First-principles data

diamond-cubic Ge (Fd-3m), Fe on Ge's site, at the measured lattice, charge -2, spin 2, about D2d symmetry, nucleus: Ge with 1 Fe at 2.40 Å and 3 Ge at 2.44 to 2.45 Å, 2.4 Å from the atom with the most spin, mean of 4 alike by r2SCAN on HSE06 geometries (remark: the isotropic part lacks core polarization) => ⁷³Ge isotropic HF parameter a -4.29 MHz, uniaxial part (A∥ − A_iso)/2 of the Ge-73 hyperfine tensor -0.08 MHz